Compound	System	Theory	Remark	pre-modification ⟨ICOHP(O–Si)⟩ over unbroken backbonds of outward-displaced surface O coordinated by 1 added H [eV]	Average ICOHP of the intact O–Si back bonds after modification for a lifted surface O atom bonded to 1 added H [eV]
α-quartz SiO<sub>2</sub> (0001) carrying 9.7 F/nm² and an adsorbed HF coverage of 0.7 per nm²	in-plane supercell area: 1.44 nm2	r2SCAN+rVV10	a rebuilt layer, which a real surface needn't reach; from a provisional projection	-9.05	-9.60